DFT results

monoclinic Ba2TiSe4 (No. 11); r²SCAN+rVV10 shifted to the HSE06 gap; refractive index at 589 nm (nearly perpendicular to the ab plane): 2.62; refractive index at 589 nm (at 7° from a): 2.65; refractive index at 589 nm (along b): 2.70
hexagonal hafnium (No. 194); DFT (r2SCAN); states at the Fermi level per eV per atom of its element (Hf 5d): 0.98